Calculated properties

DFT-HSE06 run on Mn2Ga2Se5, sheet (remark: not the ground state) finished: magnetic moment = 1.11 Bohr magnetons per atom
optB88-vdW run on rocksalt YN finished: calculated band gap E_g = 0.20 eV [expt.: band gap = 1.5 eV]